First-principles data

We ran HSE06 on selenium-site oxygen in wurtzite CdSe (μi = μi(pure element) for every species) (remark: not checked against measurements) and found that its formation energy with the Fermi level at midgap is -0.08 eV, its stable charge state q at midgap EF is 0.00 e and its defect formation energy ΔHD,q (q = 0, EF = EV) is -0.08 eV.
We ran r2SCAN + Boltzmann transport with a constant mean free path on AuCu3-type YIn3 (#221) (r²SCAN geometry) (remark: this method missed its lab check) and found that its ordinary RH at 295 K (low-field limit, negative if electron-like) is -0.974 ×10⁻¹⁰ m³/C.